An O atom (bonded to 1 In and 2 Ga at 1.83 to 2.17 Å) in amorphous In-Ga oxide (In:Ga = 2:1) (defect-free, quenched sample 1) was studied in DFT (r2SCAN) (remark: such values missed their lab check; a learned potential made the glass), where its ¹⁷O quadrupole coupling constant (C_Q) equals 5.87 MHz and its EFG tensor asymmetry equals 0.66. An O atom (bonded to 4 In at 2.09 to 2.25 Å) in amorphous In-Ga mixed oxide with a molar In-to-Ga ratio of 3:1 (defect-free, melt-quenched sample 4) was studied in r2SCAN with semicore states (remark: such values missed their lab check; a learned potential made the glass), where its ¹⁷O quadrupole coupling constant (C_Q) equals -3.14 MHz.